Computed values

Within r²SCAN, of the electrons alone, at long wavelengths, InGeSiP (Pmc2_1) is found to have a birefringence of 0.074 and a refr. index of 3.442.
Within PBE0, of the electrons alone, at long wavelengths, SrBrF5 (P-1) is found to have a birefringence of 0.193 and a refr. index of 1.462.